Computed values

Lu3Zn2P3O2 (P3m1, No. 156) by DFT-r2SCAN → average volume per atom 17.0 Å³/atom
cubic perovskite strontium chromite (Pm-3m, No. 221) by DFT-r2SCAN → average volume per atom 11.1 Å³/atom